RPA on RPBE's orbitals, for r2SCAN's lowest face run on Ni4Si (I4/m) finished: E_surf (RPA) = 2.11 J/m2
r2SCAN run on β′-gadolinium molybdate finished: compression modulus = 43 GPa
r2SCAN run on CoBe3 (P4/mmm) finished: site magnetic moment (max.) = 0.89 Bohr magnetons, μ_0M_s = 0.00 T, absolute DOS spin polarization at E_F = 0.00 %, min(E_non-FM) − E_FM = -59 meV per magnetic atom
r2SCAN run on LiSc4Pd3Pt24 (P4/mmm), no spin finished: D_calc = 17.50 g/cm³, cohesive energy per atom = 5.82 eV/atom, DOS at the Fermi level = 0.98 per eV per atom
r2SCAN run on tetragonal Pr3Si2 (P4/mbm) finished: D_calc = 5.85 g/cm³, decomposition energy (negative if stable) = 1 meV atom⁻¹, DOS at the Fermi level = 0.71 per eV per atom; vs measured: density 6.044 g/cm³ (X-ray)
HSEsol run on orthorhombic Ba4In6O13 (Iba2) finished: calculated direct band gap = 1.68 eV, D_calc = 6.83 g/cm³, decomposition energy (negative if stable) = 34 meV atom⁻¹
r2SCAN run on ZnAl10O16 (R3m) finished: net spin moment = 0.00 μB/atom
r2SCAN run on tetragonal Zr2TcSi2 (P4/mbm) finished: calculated bandgap = 0.00 eV
r2SCAN run on orthorhombic Al2SnO4 (Ama2) finished: D_calc = 3.99 g/cm³, decomposition energy (negative if stable) = 82 meV atom⁻¹, cohesive energy per atom = 5.80 eV/atom
r2SCAN run on trigonal LiNb2Se4 (P-3m1) finished: calculated bandgap = 0.00 eV
r2SCAN+rVV10 run on trigonal BaCu2GeS4(10-12) slab (P3_121) finished: semilocal electron affinity χ = E_vac − E_C = 3.41 eV, ionisation energy I at the semilocal level = 4.93 eV
r2SCAN+rVV10 run on monoclinic gadolinium(III) oxide (C2/m) finished: E_form = -3.78 eV/atom; vs measured: formation enthalpy -1819.6 kJ/mol (monoclinic, 298 K)
r2SCAN, against HSE06's band edges run on Ga7AlO12 (P-1), interstitial Au finished: energy separation between the deepest defect level and the nearest band edge = 1.01 eV
r2SCAN run on Ta4W3 (I4/mmm) finished: net spin moment = 0.00 μB/atom
r2SCAN run on Fe3Si (Fm-3m) finished: minimum site-exchange energy of two unlike atoms = 0.88 eV
r2SCAN run on tetragonal Bi7CoGa16S32 (I4) finished: E_form = -0.69 eV/atom
HSEsol run on Hg17Be15Te32 (I-4), no spin finished: calculated bandgap = 1.76 eV
r2SCAN+rVV10 run on monoclinic trifluorobromomethane (CBrF3) (P2_1/c) finished: self-trapped hole level depth = 1.69 eV, self-trapping energy of the hole polaron = 0.63 eV, hole polaron migration barrier = 0.363 eV
r2SCAN+rVV10 run on monoclinic Hg2I3Br(203) slab (Cm) finished: surface energy γ = 0.22 J/m2
r2SCAN+rVV10 run on rhombohedral PbSn4Te5 (R-3m) finished: shear elastic modulus = 31 GPa, E = 77 GPa
r2SCAN+rVV10 run on tetragonal SnSi3(110) slab (P-4m2) finished: IP = 4.86 eV
r2SCAN run on Nb7Ni6 (R-3m) finished: shear elastic modulus = 93 GPa, E = 243 GPa
r2SCAN run on Ruddlesden–Popper Ba3Sn2O7 finished: D_calc = 6.81 g/cm³, decomposition energy (negative if stable) = -1 meV atom⁻¹, cohesive energy per atom = 5.23 eV/atom
r2SCAN run on rhombohedral Ta2Mn3Ir (R-3m) finished: E_form = -0.29 eV/atom